Simulation summary

With transition-state theory on HSE06-D3(BJ)//r²SCAN+rVV10, we obtain for the etch step Br2(g) → Br (held as an anion, near the surface but with no covalent bond to it) + Br (on the site's own Ge and its neighbour Ge), with the surface's Ge-Ge parted (the first reaction of Br2 near the Ge-Ge back bond of (*Ge)(*GeH)2GeBr) on H-terminated Ge(110) with one H per top-layer Ge atom (1.36 nm² surface cell) (remark: r2SCAN+rVV10 missed its lab check on barriers; a lower path may exist; another bond may react more easily) a log10 of the reaction rate per free site (s⁻¹) from the gas at 1 Torr and 25 °C of -7.2, a log10 of the reaction rate per free site (s⁻¹) from the gas at 1 Torr and 250 °C of -3.2, a log10 of the reaction rate per free site (s⁻¹) from the gas at 1 Torr and 600 °C of -1.0, a log10 of the rate coefficient in s⁻¹ for crossing the activation barrier from the adsorbed state, 25 °C of -3.0, a log10 of the rate coefficient in s⁻¹ for crossing the activation barrier from the adsorbed state, 250 °C of 3.6 and a log10 of the rate coefficient in s⁻¹ for crossing the activation barrier from the adsorbed state, 600 °C of 7.1.
With transition-state theory on RPBE//r²SCAN+rVV10, we obtain for the reaction O-Si(SiCl3)(OH)2* + H2O → O-Si(OH)3* + SiHCl3 (co-reactant's ligand exchange; following O-H* + Si2Cl6 → O-Si(SiCl3)Cl2* + HCl and then O-Si(SiCl3)Cl2* + H2O → O-Si(SiCl3)Cl(OH)* + HCl and then O-Si(SiCl3)Cl(OH)* + H2O → O-Si(SiCl3)(OH)2* + HCl; the grafted Si is bonded to one O of the surface; SiCl3 = trichlorosilyl) on α-cristobalite SiO2(101) with a single-silanol surface concentration of 4.9 × 10¹⁴ cm⁻² (1.63 nm² supercell) (remark: r2SCAN+rVV10 missed its lab check on barriers; a higher saddle may lie on the way) a log10 of the reaction rate per free site (s⁻¹) from the gas phase at 1 Torr and 100 °C of -15.0, a log10 of the reaction rate per free site (s⁻¹) from the gas phase at 1 Torr and 200 °C of -11.6, a log10 of the reaction rate per free site (s⁻¹) from the gas phase at 1 Torr and 300 °C of -9.4, a log10 of the reaction rate per free site (s⁻¹) from the gas phase at 1 Torr and 400 °C of -7.8, a log10(kf/s⁻¹) at 100 °C starting from the adsorbed pre-reaction complex of -9.7 and a log10(kf/s⁻¹) at 200 °C starting from the adsorbed pre-reaction complex of -5.2.
With transition-state theory on r²SCAN+rVV10, we obtain for the reaction SiH4(g) + Cl* → SiH3* + HCl(g) (exchange with a surface group; the two bonds swap partners) at a surface Si atom on chlorine-terminated Si(111) surface (1.15 nm² supercell) (remark: not checked against measurements; a lower path may exist) a log10 of the reaction rate per free site (s⁻¹) from the gas phase at 1 Torr and 400 °C of -26.5, a log10 of the reaction rate per free site (s⁻¹) from the gas phase at 1 Torr and 600 °C of -19.6, a log10 of the reaction rate per free site (s⁻¹) from the gas phase at 1 Torr and 800 °C of -15.3 and a log10 of the reaction rate per free site (s⁻¹) from the gas phase at 1 Torr and 1000 °C of -12.3.
With transition-state theory on RPBE//r²SCAN+rVV10, we obtain for the etch step (*N)3SiF + HF(g) → (*N)2SiF2 + *NH (HF breaking the Si-N back bond, with a neighbouring group of the surface as the proton's relay) on NH2/NH-terminated β-Si3N4(10-10) (4.5 NH2/nm², 4.5 NH/nm²) (1.32 nm² surface cell) (remark: r2SCAN+rVV10 missed its lab check on barriers) a log10 of the reaction rate per free site in s⁻¹ from the gas phase at 1 Torr and 250 °C of -10.7, a log10 of the reaction rate per free site in s⁻¹ from the gas phase at 1 Torr and 600 °C of -5.3, a log₁₀[k(25 °C)/s⁻¹] for reaction from the adsorbed complex of -20.4, a log₁₀[k(250 °C)/s⁻¹] for reaction from the adsorbed complex of -6.3 and a log₁₀[k(600 °C)/s⁻¹] for reaction from the adsorbed complex of 1.3.